NaMoO2 (R-3m), (11-20) surface, 5.6 Å film; r²SCAN; valence band maximum below the vacuum level: 1.97 eV
(111) VZn$_3$ surface (Pm$\bar{3}$m), thickness t = 4.3 Å; AM05; work function: 3.63 eV
HfMoC (P3m1), substitutional N impurity at the C site ($\mathrm{N_{C}}$), site fraction 1/9; GGA-PBE; substitution energy: -1.17 eV
SnTe (Immm), substitutional Pb impurity at the Sn site ($\mathrm{Pb_{Sn}}$), -2% biaxial strain in the (110) plane, 1/16 doping; GGA-PBEsol; unit-cell edge length a: 4.349 Å; b lattice parameter: 4.526 Å; unit cell dimension c: 6.150 Å; ⟨d⟩ from the doped site to its 6 NNs: 3.154 Å; relative variation of the volume per atom: 0.267 %
ZrTiS4 (P21/m), (010) surface, 7.3 Å film; GGA-PBEsol; theoretical band gap E$_g$: 0.93 eV
In6GaSb7 (R3m), neutral In-on-Sb antisite (site 5 of 7), 42-atom cell, from the pure elements; r²SCAN (remark: doubtful: it includes the strain energy of another functional's geometry); E$_{form}$: 1.48 eV
HfZrTiN3 (Imm2), (010) surface, 8.9 Å film; r²SCAN; work function: 2.15 eV
Fe$_2$AsI (P4mm); LDA; DOS within ~0.4 eV of E$_F$: 0.757 states/eV per atom; spin polarization near the Fermi level: -11.23 %; largest atomic spin magnetic moment: 2.159 μB
CaMn$_2$PAs (P3m1); r²SCAN; net magnetization: 0.98 μB/atom
CaMg2S3O12 (P63/m); GGA-PBE; volume per atom: 13.0 Å3/atom
In3Te4 (Fd-3m), neutral C interstitial, 28-atom cell, In-rich; r2SCAN+D3(BJ)-ATM (remark: doubtful: it includes the strain energy of another functional's geometry); E$_{form}$: 3.31 eV
ZrTiGe$_2$ (Pmma), neutral Ti-site vacancy ($\mathrm{V_{Ti}}$), supercell of 32 atoms; GGA-PBE; DOS within ~0.4 eV of E$_F$: 0.552 states/eV per atom